| Compound | Symmetry | System | Method | Work of adhesion to Ni(111) by r2SCAN+rVV10 [J/m²] | Wetting ratio with Ni(111) by r2SCAN+rVV10 | Energy of the interface with Ni(111) by r2SCAN+rVV10 [J/m²] |
|---|---|---|---|---|---|---|
| BeAl2O4 | Pnma | partner: Ni(111) | r2SCAN+rVV10 | 1.32 | 0.27 | 3.56 |